When Al2CoCu (space group P4/mmm) (+2.4% uniaxial strain along [110], other dimensions held) is calculated with DFT-LDA, the density of states within about 0.2 eV of the Fermi level is 0.514 states/eV per atom, the mean Fermi velocity is 4.310 10⁵ m/s, the energy relative to the unstrained cell is 6.777 meV/atom and the uniaxial stress, positive in tension is 7.290 GPa.

When tetragonal TaRuCN (space group P4/mmm) (on the lattice of TaNbCN) is calculated with r²SCAN+rVV10, the density of states within about 0.2 eV of the Fermi level is 0.696 states/eV per atom and the mean Fermi velocity is 3.642 10⁵ m/s.

When trigonal Ba2HfZrTe6 (space group P-3m1) (at 3 GPa) is calculated with GGA-PBE, the density of states within about 0.2 eV of the Fermi level is 0.388 states/eV per atom.

When HfTiCSi (space group R3m) (+1.5% biaxial strain in the (0001) plane) is calculated with GGA-PBE, the density of states within about 0.2 eV of the Fermi level is 0.445 states/eV per atom, the mean Fermi velocity is 4.521 10⁵ m/s, the energy relative to the unstrained cell is 4.329 meV/atom and the mean in-plane stress, positive in tension is 3.337 GPa.